First-principles data

[rev-vdW-DF2] atomic N adsorbed on TiN(111), with a full layer of NH in the places of the next N, coverage 1.08 per nm² (remark: an idealized termination; a bond of the surface opens): closest bonding distance of adsorbate N to surface Ti = 2.00 angstrom
[optB88-vdW] benzotriazole adsorbed on bare C54-TiSi2(001), intact molecule, surface coverage 0.64 nm^-2 (remark: the thin slab distorts; the surface is metastable, as it has a lower form): closest bonding distance of adsorbate N to surface Ti = 2.16 angstrom